Task: estimate the PET-MAD-S 1.6+D3(BJ) (machine-learned potential) result for Cd2 Pb1 S5 Sn2 (C2/m, #12) (remark: doubtful: the cell and its end members may not have kept one structure).
Answer: energy of mixing from Pb3Cd2S5 and Sn3Cd2S5 in the C2/m structure 0.580 meV/atom

Q: What does PET-OMat-S (machine-learned potential) give for a neutral vacancy on the phosphorus sublattice (V_P) in As1 B1 Ga1 P1 (R3m, #160) (-1.2% biaxial strain in the (0001) plane of the ordered structure, 28-atom supercell, referenced to the pure elements)?
A: The defect formation energy is 1.34 eV.

Q: What does DFT-PBEsol give for the (010) surface plane of Cr1 V11 (Cmmm, #65) (slab thickness = 18.8 Å)?
A: The surface energy is 2.72 J/m².

Q: What does PET-OMat-S (machine-learned potential) give for Fe1 Ge1 Mn2 N1 (I4/mcm, #140)?
A: The bulk modulus is 113 GPa.

Task: estimate the SOGGA result for the (11-20) surface of Cd2SnS2Se (P3m1) (7.9 Å film) (remark: doubtful: it includes the strain energy of another functional's geometry).
Answer: surface energy 0.48 J/m²

Task: estimate the WC result for Ba4Te3Se (Im-3m) (remark: doubtful: it includes the strain energy of another functional's geometry).
Answer: energy of mixing from BaTe and BaSe in the Pm-3m structure 23.47 meV/atom

Q: What does DFT-PBEsol give for a slab model of the (11-20) surface of B1 Rb1 S2 (ca. 8 Å thick, outermost rubidium exchanged for cesium)?
A: The mean distance to the nearest neighbour is 2.171 Å, the height between the outermost atoms is 6.827 Å and the distance from a replaced site to the nearest atom of the rest of the film is 3.241 Å.

Task: estimate the DFT-r2SCAN result for S1 Se2 Zn3 (Cc, #9).
Answer: computed widest gap near the Fermi level 2.098 eV and computed gap between filled and empty levels 2.098 eV